Mn2HgTe3 (space group #119) by DFT (PBEsol) (remark: not the ground state) → energy of formation 0.04 eV/atom
ZrRuN2 (space group #123), in the ZrCrN2 lattice by DFT (PBEsol) → bulk modulus 319 GPa